Calculated properties

compound & case & method & remark & result \\
\hline
TiI4 adsorbed on bare NiAl(110) & coverage 1.08 per nm², intact & r²SCAN+rVV10 & at best metastable, as a reacted form is lower in r2SCAN+rVV10 & distortion energy of the surface on adsorption 0.26 eV; energy cost of distorting the adsorbate from its free geometry to its adsorbed geometry 2.66 eV; adsorbate-slab interaction energy, excluding deformation energies -5.08 eV; nonlocal dispersion contribution to the adsorption energy -0.89 eV; adsorption-induced change in zero-point energy 0.00 eV; maximum adsorbate vibrational wavenumber (harmonic approximation) 299 cm^-1 \\
SiMe3F adsorbed on bare cubic TaN(100), distorted & coverage 0.65 per nm², intact & r²SCAN+rVV10 & the thin slab distorts; the surface is metastable, as it has a lower form; at best metastable, as a reacted form is lower in r2SCAN+rVV10 & distortion energy of the surface on adsorption 0.04 eV; energy cost of distorting the adsorbate from its free geometry to its adsorbed geometry 0.06 eV; adsorbate-slab interaction energy, excluding deformation energies -1.03 eV; nonlocal dispersion contribution to the adsorption energy -0.43 eV \\
TiBr4 adsorbed on bare monoclinic ZrO2(-111) & coverage 0.75 per nm², intact & r²SCAN+rVV10 & - & distortion energy of the surface on adsorption 1.97 eV; energy cost of distorting the adsorbate from its free geometry to its adsorbed geometry 2.46 eV; adsorbate-slab interaction energy, excluding deformation energies -7.56 eV; nonlocal dispersion contribution to the adsorption energy -0.66 eV; adsorption-induced change in zero-point energy 0.02 eV; maximum adsorbate vibrational wavenumber (harmonic approximation) 805 cm^-1 \\
DMATMS/Ta(110) adsorption system with a bare substrate surface & coverage 0.81 per nm², intact & r²SCAN+rVV10 & - & distortion energy of the surface on adsorption 0.39 eV; energy cost of distorting the adsorbate from its free geometry to its adsorbed geometry 0.36 eV; adsorbate-slab interaction energy, excluding deformation energies -1.97 eV; nonlocal dispersion contribution to the adsorption energy -0.65 eV \\
amorphous SiO$_2$ bearing 4.1 OH per nm², with adsorbed ZrCl$_4$ & coverage 0.69 per nm², intact & r²SCAN+rVV10 & distant slab atoms move, so it may depend on the cell's size; one small patch, and a learned potential made the glass; the surface is metastable, as it has a lower form & distortion energy of the surface on adsorption 0.54 eV; energy cost of distorting the adsorbate from its free geometry to its adsorbed geometry 0.92 eV; adsorbate-slab interaction energy, excluding deformation energies -2.74 eV; nonlocal dispersion contribution to the adsorption energy -0.44 eV; adsorption-induced change in zero-point energy 0.02 eV; maximum adsorbate vibrational wavenumber (harmonic approximation) 400 cm^-1 \\
atomic H adsorbed on bare C54-TiSi2(001) & coverage 0.64 per nm² & r²SCAN+rVV10 & the thin slab distorts; the surface is metastable, as it has a lower form & distortion energy of the surface on adsorption 0.10 eV; adsorbate-slab interaction energy, excluding deformation energies -2.69 eV; nonlocal dispersion contribution to the adsorption energy -0.03 eV; adsorption-induced change in zero-point energy 0.17 eV; maximum adsorbate vibrational wavenumber (harmonic approximation) 1287 cm^-1 \\
benzotriazole adsorbed on β-Si3N4(0001) with 6.0 F and 6.0 NH per nm² & coverage 0.67 per nm², intact & r²SCAN+rVV10 & - & distortion energy of the surface on adsorption 0.05 eV; energy cost of distorting the adsorbate from its free geometry to its adsorbed geometry 0.01 eV; adsorbate-slab interaction energy, excluding deformation energies -0.77 eV; nonlocal dispersion contribution to the adsorption energy -0.32 eV \\
F/a-Al$_2$O$_3$ (bare surface) & coverage 0.90 per nm² & r²SCAN+rVV10 & one small patch, and a learned potential made the glass; a bond of the surface opens & distortion energy of the surface on adsorption 3.98 eV; adsorbate-slab interaction energy, excluding deformation energies -7.31 eV; nonlocal dispersion contribution to the adsorption energy -0.07 eV; adsorption-induced change in zero-point energy 0.07 eV; maximum adsorbate vibrational wavenumber (harmonic approximation) 607 cm^-1 \\
SiHMe3 adsorbed on Ge(100)-(2×1), with one H on each dimer atom & coverage 0.78 per nm², intact & r²SCAN+rVV10 & - & distortion energy of the surface on adsorption 0.00 eV; energy cost of distorting the adsorbate from its free geometry to its adsorbed geometry 0.00 eV; adsorbate-slab interaction energy, excluding deformation energies -0.30 eV; nonlocal dispersion contribution to the adsorption energy -0.24 eV \\
Si$_2$Cl$_6$(ads) on bare monoclinic-phase HfO$_2$($\bar{1}$11) & coverage 0.76 per nm², intact & r²SCAN+rVV10 & at best metastable, as a reacted form is lower in r2SCAN+rVV10 & distortion energy of the surface on adsorption 1.70 eV; energy cost of distorting the adsorbate from its free geometry to its adsorbed geometry 3.39 eV; adsorbate-slab interaction energy, excluding deformation energies -7.57 eV; nonlocal dispersion contribution to the adsorption energy -0.84 eV \\
BCl3 adsorbed on Si(111), with one H on each top Si atom & coverage 0.87 per nm², intact & r²SCAN+rVV10 & - & distortion energy of the surface on adsorption 0.00 eV; energy cost of distorting the adsorbate from its free geometry to its adsorbed geometry 0.00 eV; adsorbate-slab interaction energy, excluding deformation energies -0.24 eV; nonlocal dispersion contribution to the adsorption energy -0.20 eV; adsorption-induced change in zero-point energy 0.01 eV; maximum adsorbate vibrational wavenumber (harmonic approximation) 944 cm^-1 \\
ZrCp(NMe2)3 adsorbed on bare MgO(100) & coverage 0.71 per nm², intact & r²SCAN+rVV10 & a bond of the surface opens & distortion energy of the surface on adsorption 1.07 eV; energy cost of distorting the adsorbate from its free geometry to its adsorbed geometry 1.74 eV; adsorbate-slab interaction energy, excluding deformation energies -4.03 eV; nonlocal dispersion contribution to the adsorption energy -0.90 eV \\
SiMe3F adsorbed on bare TiN(100) & coverage 0.86 per nm², intact & r²SCAN+rVV10 & - & distortion energy of the surface on adsorption 0.03 eV; energy cost of distorting the adsorbate from its free geometry to its adsorbed geometry 0.06 eV; adsorbate-slab interaction energy, excluding deformation energies -0.87 eV; nonlocal dispersion contribution to the adsorption energy -0.40 eV \\
Pt(MeCp)Me3 adsorbed on Ir(111), with a quarter layer of O in fcc hollows (2×2) & coverage 0.98 per nm², intact & r²SCAN+rVV10 & - & distortion energy of the surface on adsorption 0.13 eV; energy cost of distorting the adsorbate from its free geometry to its adsorbed geometry 0.54 eV; adsorbate-slab interaction energy, excluding deformation energies -2.10 eV; nonlocal dispersion contribution to the adsorption energy -0.77 eV \\
adsorbed AsH$_3$ on bare Pt(111) & coverage 0.94 per nm², intact & r²SCAN+rVV10 & at best metastable, as a reacted form is lower in r2SCAN+rVV10 & distortion energy of the surface on adsorption 0.07 eV; energy cost of distorting the adsorbate from its free geometry to its adsorbed geometry 0.16 eV; adsorbate-slab interaction energy, excluding deformation energies -1.82 eV; nonlocal dispersion contribution to the adsorption energy -0.28 eV; adsorption-induced change in zero-point energy 0.08 eV; maximum adsorbate vibrational wavenumber (harmonic approximation) 2261 cm^-1 \\
InEt3 adsorbed on hydroxylated wurtzite ZnO(10-10), with 3.0 terminal OH, 3.0 bridging OH and 3.0 H2O per nm² & coverage 0.75 per nm², intact & r²SCAN+rVV10 & - & distortion energy of the surface on adsorption 0.42 eV; energy cost of distorting the adsorbate from its free geometry to its adsorbed geometry 0.18 eV; adsorbate-slab interaction energy, excluding deformation energies -1.87 eV; nonlocal dispersion contribution to the adsorption energy -0.59 eV \\